Calculated properties

Task: estimate the HSE result for iron(II) tantalate (P4₂/mnm).
Answer: theoretical smallest direct band-gap energy Eg,dir 2.54 eV